Computed values

At the r²SCAN level, V₈Rh (No. 139) shows a first-neighbor distance r(V–V) of 2.53 Å and a shortest V–Rh bond length of 2.61 Å.